Q: What does r2SCAN+rVV10 give for the reaction GeH4(g) + H* → GeH3* + H2(g) (exchange with a surface group; the molecule's H atom bonds to the surface group's H atom, and the rest of the molecule stays on the surface) at a surface Ga atom on H-terminated GaN(0001) (H on three top atoms in four, 1.05 nm² cell)?
A: The q_Bader of the reacting Ga atom at the TS is 1.64 e and the q_Bader of the reacting Ge atom at the TS is 0.62 e.

Q: What does r2SCAN+rVV10 give for the ligand transfer O* + SiF4 → O-SiF3* + F*, which hands F to a top Ga atom (originally bonded to 3 O) on bare β-Ga2O3(010) (1.37 nm² cell) (remark: the saddle covers only a later part of the step; the surface is metastable, as it has a lower form)?
A: The net Bader charge on the reacting Ga atom at the saddle point is 1.98 e, the net Bader charge on the reacting O atom at the saddle point is -1.48 e, the net Bader charge on the reacting Si atom at the saddle point is 3.37 e and the net Bader charge on the reacting F atom at the saddle point is -0.74 e.